r2SCAN run on BaLa₂O₇Sc₂ (P4₂/mnm) finished: energy above hull (E_hull) = 0.0 meV atom⁻¹, cohesive energy Ec = 6.84 eV per atom, ρ = 5.85 g cm⁻³
r2SCAN run on MgInRhO4 (P4122), at 300 K finished: upper cut-off frequency enclosing 50% of the integrated spectral thermal conductivity κ(ω) for 100 nm grains = 84 1/cm, upper cut-off frequency enclosing 90% of the integrated spectral thermal conductivity κ(ω) for 100 nm grains = 215 1/cm
r2SCAN+U run on triclinic nickel(II) metavanadate, evaluated at temperature T = 300 K finished: a-axis κph within one 100 nm crystallite = 4.5 W m-1 K-1, intragranular κ_lat along the b axis (grain size 100 nm) = 3.9 W m-1 K-1, c-axis lattice thermal conductivity of a single 100 nm grain = 4.3 W m-1 K-1
r2SCAN run on GaInO₇Zn₄ (P6₃/mmc) finished: highest polar LO phonon frequency = 634 1/cm
r2SCAN run on AuCs₃Si₄ (Pmmn), evaluated at temperature T = 300 K finished: a-axis κph within one 100 nm crystallite = 0.41 W m-1 K-1, intragranular κ_lat along the b axis (grain size 100 nm) = 0.28 W m-1 K-1, c-axis lattice thermal conductivity of a single 100 nm grain = 0.61 W m-1 K-1
HSE06+SOC run on BiTaO₄ (bismuth orthotantalate) (I4₁/a), negative charge carriers (e⁻) finished: peak thermoelectric power factor per relaxation time at 300 K = 21 ×10¹⁰ W/(m K² s), peak thermoelectric power factor per relaxation time at 600 K = 32 ×10¹⁰ W/(m K² s), peak thermoelectric power factor per relaxation time at 900 K = 36 ×10¹⁰ W/(m K² s)
HSE06+SOC run on F₂O₄SeSr₂ (C2/c), hole-type charge carriers finished: S at carrier concentration 1e+18 cm⁻³ and T = 300 K = 669 μV/K, S at carrier concentration 1e+19 cm⁻³ and T = 300 K = 470 μV/K, S at carrier concentration 1e+20 cm⁻³ and T = 300 K = 272 μV/K, S at carrier concentration 1e+21 cm⁻³ and T = 300 K = 84 μV/K
r2SCAN+rVV10 run on GeHg₂O₄ (Fddd), evaluated at temperature T = 300 K finished: median speed of heat-carrying phonons along the lowest-κ direction = 1.0 km/s, median lifetime of the phonons responsible for heat conduction along the hardest heat-flow direction = 15 ps